Computed values

| Crystal | System | Functional | Remark | Substitution energy [eV] |
|---|---|---|---|---|
| HfZrTi2S8 | Sb_Ti in a sheet, 1 out of 6 | optB88-vdW | doubtful: it includes the strain energy of another functional's geometry | 4.43 |